Computed values

1. CdI2-type FeCl2, ultrathin sheet, 2 layers: rev-vdW-DF2 magnetic moment 1.33 μB/atom
2. BiSbTe3 (space group C2/m, no. 12): rev-vdW-DF2 (remark: doubtful: the gap is so narrow that the bands may be crossed or inverted) theoretical lowest direct band-gap energy E_dir 0.044 eV
3. rutile-type SiO2 (100) surface, 12.6 Å film: LAK (remark: doubtful: it includes the strain energy of another functional's geometry) surface energy σ 1.28 J/m^2; vs lab value: SiO2 (phase not stated): mean surface energy 0.287 J/m²
4. rhombohedral GaF3 (10-10) surface, 4.3 Å film: DFT-PBEsol theoretical electronic band gap 4.25 eV; vs lab value: bulk GaF3 (R-3c): band gap 9.8 eV